MACE-MPA-0+D3(BJ) (machine-learned potential) run on ZnSiO3 (R3m) finished: shear modulus (Hill average) = 38.42 GPa, Young's modulus (Hill average) = 98.62 GPa, elastic constant C11 = 214.0 GPa, elastic constant C12 = 129.3 GPa, elastic constant C13 = 25.68 GPa, elastic constant C33 = 65.41 GPa
LDA run on tetragonal CdZn2O3 (I-4m2, No. 119), -0.75% biaxial strain in the (001) plane finished: volume = 12.4 Å³/atom
PBEsol run on trigonal AgInSn2 (P-3m1, No. 164) finished: volume = 25.3 Å³/atom
PBE+U run on rhombohedral ordered Eu5Ru3Ga1.5Al0.5 (R3, No. 146) finished: lattice constant a = 14.20 Å, lattice constant c = 8.723 Å